Task: estimate the GGA-PBE result for Te substituting for Bi in InGa2As2Bi in P3m1 (1 in 4) (remark: doubtful).
Answer: substitution energy -0.64 eV

Task: estimate the r²SCAN result for nitrogen substituting for oxygen in rutile ruthenium dioxide (1 in 16).
Answer: substitution energy 2.56 eV